Calculated properties

DFT (r2SCAN) predicts that trigonal BaSiTeO₆ [P312, trigonal] has a rms displacement at 298 K (Ba, c) of 0.073 Å, a rms displacement at 298 K (Ba, perpendicular to c) of 0.096 Å, a rms displacement at 298 K (Si, c) of 0.077 Å, a rms displacement at 298 K (Si, perpendicular to c) of 0.061 Å, a rms displacement at 298 K (Te, c) of 0.070 Å and a rms displacement at 298 K (Te, perpendicular to c) of 0.055 Å.

r²SCAN and HSE06 gives CuV2O6 [C2/c] an electronic permittivity of 4.21, an ionic permittivity of 4.91, a refractive index of 2.05, a birefringence of 0.102, a reflectance below the gap of 0.119 and an electronic polarisability of 14.5 Å³ per formula unit.